SevenNet-0 (machine-learned potential) gives SrCa2Ga4 (space group Immm) a lowest optical phonon at the zone centre (negative if imaginary) of 50.62 cm⁻¹.
DFT-PBEsol predicts that TiNiZn4Cd2 (space group P4/mmm) has a reflectance at 589 nm of 63.35 %, a refractive index at 589 nm of 4.059, an extinction coefficient at 589 nm of 4.326, a refractive index at 193 nm of 0.557 and an extinction coefficient at 193 nm of 2.148.
vdW-DF-C09 gives a sheet of InSe (+1.6% uniaxial strain along a shortest lattice vector) an ionization energy of 5.8 eV.
HISS predicts that Mn2Pt10AsP (space group I4/mmm) (spins alternating (101) planes) has a net moment of 0.0 μB/atom.
mBJ gives BaBi2HfO6 (space group R3) a mean electron mass of 1.01 m_e.
PET-OMAD-S (machine-learned potential) gives Cu6Ga2BiSb (space group P-6m2) an energy of formation of 0.2 eV/atom.
DFT-PBEsol predicts that Ag3Cl5 (space group C2/m) (+3% uniaxial strain along [010]) has a volume of 24 Å³/atom.
DFT-PBEsol gives CdBe3S3Te (space group R3m) a volume of 19 Å³/atom.
PET-OMAD-S+D3(BJ) (machine-learned potential) predicts that HgMg2S2Se (space group R3m) (remark: without LO-TO splitting) has a top optical phonon of 344 cm-1.
DFT (r2SCAN) predicts that Cr3Ge (space group Pm-3n) (-4.5% biaxial strain in the (111) plane) (remark: doubtful: the average over energy may be far from the value at the Fermi level itself, and can even change the other way) has a density of states within about 0.2 eV of the Fermi level of 0.685 states/eV per atom.
SevenNet-0 (machine-learned potential) gives Mg2HfBiO6 (space group R3) (remark: without LO-TO splitting) a top optical phonon of 616 cm-1.
DFT-PBEsol predicts that CaRhAs (space group P42/mmc) has an energy of formation of -0.2 eV/atom.